Calculated properties

Within HSE06 ΔSCF on r2SCAN geometries, an In atom (with a share of the trapped electrons; neighbours O at 2.12, 2.18, 2.25 and 2.41 Å; nearest metal In at 2.84 Å; 1.97 Å from the defect) at an O vacancy holding one H (charge -1; as H on metal; the missing O was bonded to 4 In; nearest metals In at 1.9 Å, In at 2.0 Å, In at 2.5 Å, In at 2.7 Å and Ga at 3.6 Å) in low-density a-InGaZnO4 (ρ = 5.53 g/cm³) (remark: not checked against measurements; a learned potential made the glass; metals trap two of the electrons, and in HSE06 such forms are almost never as stable as charge +1; includes a lasting rearrangement of the glass; without the cell's charged background, about 0.2 eV higher per unit of positive charge) is found to have a core-level In 3d binding-energy shift (relative to its element's mean in the defect-free film) of -0.34 eV.